- Ag1 Al3 Ti1 (space group P3m1, trigonal): LAK calculated energy gap 0.00 eV